Simulation summary

We ran r2SCAN+rVV10 on tetragonal Sc4Ga2O (space group I4/mmm, no. 139) and found that its cell volume per atom is 18 Å³ per atom.

When orthorhombic LaFe10Ga3C (space group Fmm2, no. 42) is calculated with r2SCAN meta-GGA, the cell volume per atom is 14 Å³ per atom.

When Fe3Al2 (space group R-3m) is calculated with r2SCAN meta-GGA, the cell volume per atom is 14 Å³ per atom.

We ran GGA-PBEsol on orthorhombic La3Mg4Sn4 (space group Immm, no. 71) and found that its cell volume per atom is 26 Å³ per atom.

We ran GGA-PBEsol on YRu3Si2 (space group P6/mmm) and found that its cell volume per atom is 16 Å³ per atom.

We ran HSE06 hybrid DFT on monoclinic Sr2Hf3O8 (space group C2/m, no. 12) and found that its cell volume per atom is 15 Å³ per atom.

We ran r2SCAN meta-GGA on monoclinic Sc5SbSe5 (space group C2/m, no. 12) and found that its cell volume per atom is 23 Å³ per atom.

We ran r2SCAN+rVV10 on monoclinic GeSi2Se6 (space group C2/c, no. 15) and found that its cell volume per atom is 26 Å³ per atom.

We ran r2SCAN meta-GGA on rhombohedral CaSc2O (space group R-3m, no. 166) and found that its cell volume per atom is 20 Å³ per atom.

We ran r2SCANh on trigonal La7RhTi8Sb8O48 (space group P312, no. 149) and found that its cell volume per atom is 13 Å³ per atom.

We ran r2SCAN meta-GGA on triclinic Co13Ni2 (space group P-1, no. 2) and found that its cell volume per atom is 11 Å³ per atom.

We ran r2SCAN+rVV10 on Cu3VSe4 (space group P-43m) and found that its cell volume per atom is 21 Å³ per atom.

We ran r2SCAN+rVV10 on cubic CaY2O4 (space group Fd-3m, no. 227) and found that its cell volume per atom is 16 Å³ per atom.

We ran r2SCAN meta-GGA on orthorhombic Y2CoSn6 (space group Cmmm, no. 65) and found that its cell volume per atom is 24 Å³ per atom.

We ran r2SCAN meta-GGA on hexagonal Sr5In2Al3Sn (space group P-6m2, no. 187) and found that its cell volume per atom is 30 Å³ per atom.

We ran r2SCAN meta-GGA on rhombohedral KScO2 (space group R-3m, no. 166) and found that its cell volume per atom is 14 Å³ per atom.